{"formula": "GaPN2O", "sg": "Cm, No. 8", "xc": "revPBE", "mean atomic volume [A^3/atom]": 12}
{"formula": "ZrMoS4", "sg": "P-6m2, No. 187", "case": "neutral Mo-on-S antisite defect (next to 3 Mo), calculated in a cell of 24 atoms", "xc": "rev-vdW-DF2", "remark": "doubtful: the average over energy may be far from the value at the Fermi level itself, and can even change the other way", "average DOS within approximately ±0.4 eV of the Fermi level [states/eV per atom]": 0.498}
{"formula": "FeMn(101) surface", "sg": "P4/mmm, No. 123", "case": "7.9 Å thick", "xc": "LDA", "remark": "doubtful", "work function φ [eV]": 5.0}
{"formula": "In2SeS", "sg": "R3m", "xc": "PBE+D3(BJ)", "calculated electronic band gap [eV]": 0.5}
{"formula": "Sn (tin)", "case": "(100) thin film, with a thickness of about 12 Å", "xc": "GGA-PBEsol", "remark": "doubtful: the k-mesh, or the interpolation on it, may be too coarse", "average DOS within approximately ±0.2 eV of the Fermi level [states/eV per atom]": 0.456}
{"formula": "ilmenite-type LiNbO3", "sg": "R-3", "case": "(0001) surface, 14.2 Å film", "xc": "r2SCAN+rVV10", "calculated electronic band gap [eV]": 4.4, "measured": "bulk LiNbO3 (R3c): band gap = 4.0 eV (approximate)"}
{"formula": "Al4PAs2Sb", "sg": "P-42m, No. 111", "case": "Se at the P position, site fraction 1/8", "xc": "SevenNet-0 (machine-learned potential)", "substitution energy [eV]": -0.2}
{"formula": "Ga2NAs", "sg": "Cm", "case": "neutral N vacancy (site 1 of 4), 32-atom cell", "xc": "r²SCAN", "average DOS within approximately ±0.4 eV of the Fermi level [states/eV per atom]": 0.098}
{"formula": "NbWS4", "sg": "P-6m2", "xc": "LDA", "average DOS within approximately ±0.4 eV of the Fermi level [states/eV per atom]": 0.364}
{"formula": "In5BN6", "sg": "P31m, No. 157", "case": "Sn at the In position (site 2 of 2), site fraction 1/15", "xc": "BLYP+D3", "remark": "doubtful: it includes the strain energy of another functional's geometry", "substitution energy [eV]": 0.8}
{"formula": "Hf2ZrTiO8", "sg": "Pmm2", "xc": "HSE", "calculated largest eigenvalue gap in the neighborhood of the Fermi level [eV]": 4.982, "calculated energy of the lowest unoccupied state relative to the highest occupied state [eV]": 4.982}
{"formula": "rutile WO2", "sg": "P42/mnm", "case": "(001) surface, 9.3 Å film", "xc": "GGA-PBEsol", "work function φ [eV]": 3.4, "measured": "WO2 (P21/c): work function = 4.95 eV"}
{"formula": "Pt2Ga3", "sg": "P-3m1, No. 164", "xc": "PBE+rVV10L", "average DOS within approximately ±0.4 eV of the Fermi level [states/eV per atom]": 0.228}
{"formula": "Mo2SBr2", "sg": "Cmcm", "case": "neutral O interstitial, 30-atom cell, from the pure elements", "xc": "r2SCAN+D3(BJ)", "formation energy [eV]": 0.8}
{"formula": "ordered TiSi0.5Ge0.5(010) surface", "sg": "C2/m, No. 12", "case": "7.3 Å thick", "xc": "r²SCAN", "average DOS within approximately ±0.2 eV of the Fermi level [states/eV per atom]": 0.714}
{"formula": "TaNb2BiO10", "sg": "Amm2", "case": "Sn substituting for Nb (site 1 of 2), 1 in 4", "xc": "GGA-PBE", "lattice parameter a [Å]": 7.314, "unit-cell parameter b [Å]": 7.334, "unit cell dimension c [Å]": 9.704, "⟨d_NN⟩ (dopant site, 5-fold coordination) [Å]": 2.015, "ΔV_atom/V_atom [%]": 2.722}
{"formula": "BaTiO3", "sg": "Pm", "case": "neutral Ba vacancy, 30-atom cell", "xc": "GGA-PBE", "average nearest-neighbor outward relaxation at the defect site [Å]": 0.044, "maximum host-atom displacement [Å]": 0.100}
{"formula": "rock salt cesium chloride(001) surface", "case": "6.9 Å thick", "xc": "HSE06@PBE", "VBM depth below vacuum [eV]": 6.8, "measured": "CsCl (Pm-3m): ionisation energy = 7.71 eV (photoelectric threshold)"}
{"formula": "CaSeO4", "sg": "I41/a", "case": "(001) surface, 8.7 Å film", "xc": "MACE-MPA-0 (machine-learned potential)", "specific surface energy [J m-2]": 0.3}
{"formula": "HfZrS2Se2", "sg": "Cm, No. 8", "case": "2D sheet, 3L", "xc": "PBE+D3(BJ)", "mean distance to the closest neighbouring atom [Å]": 2.583, "vertical height h between the lowest and highest atoms [Å]": 14.89, "average interlayer distance d [Å]": 5.919}
{"formula": "YHf2Zr", "sg": "Pmm2", "case": "neutral Hf vacancy (next to 6 Hf, 2 Y and 4 Zr), 32-atom cell, from the pure elements", "xc": "PET-OMat-S (machine-learned potential)", "formation energy [eV]": 2.3}
{"formula": "fluorite-type CoSi2", "sg": "Fm-3m", "case": "(111) surface, 15.4 Å film", "xc": "LDA", "work function φ [eV]": 5.2, "measured": "CoSi2 (Fm-3m): work function = 4.62 eV (polycrystal)"}
{"formula": "Bi5SbSeTe8", "case": "sheet", "xc": "r2SCAN+D4", "VBM depth below vacuum [eV]": 5.4}
{"formula": "Fe2PtCo(110) surface", "sg": "Pmmm, No. 47", "case": "6.3 Å thick", "xc": "rSCAN", "average DOS within approximately ±0.2 eV of the Fermi level [states/eV per atom]": 0.649, "spin polarisation near the Fermi level [%]": -48.81, "largest on-site spin moment [μ_B]": 3.172}